Simulation summary

[TASK] MgSnCl6 (space group P312, no. 149): computed excess of the least direct gap over the band gap in TASK = 0.07 eV
[TASK] LiSrAlF6 (space group P-31c, no. 163): computed excess of the least direct gap over the band gap in TASK = 0.04 eV
[TASK] Cs3ZnCl5 (space group I4/mcm, no. 140): computed excess of the least direct gap over the band gap in TASK = 0.00 eV
[TASK] Li2Al3AsO8 (space group R-3m, no. 166): computed excess of the least direct gap over the band gap in TASK = 0.00 eV
[TASK] melilite-type Sr2ZnSi2O7: computed excess of the least direct gap over the band gap in TASK = 0.30 eV
[TASK] InBr (space group Cmcm): computed excess of the least direct gap over the band gap in TASK = 0.45 eV
[TASK] rock-salt NaF: computed excess of the least direct gap over the band gap in TASK = 0.00 eV
[TASK] Cs2CaCl4 (space group I4/mmm, no. 139): computed excess of the least direct gap over the band gap in TASK = 0.10 eV
[TASK] SrCa3CdF10 (space group Cm): computed excess of the least direct gap over the band gap in TASK = 0.04 eV
[TASK] A-type Y2O3 (space group P-3m1, no. 164): computed excess of the least direct gap over the band gap in TASK = 0.64 eV
[TASK] ThNF (space group Pnma): computed excess of the least direct gap over the band gap in TASK = 0.51 eV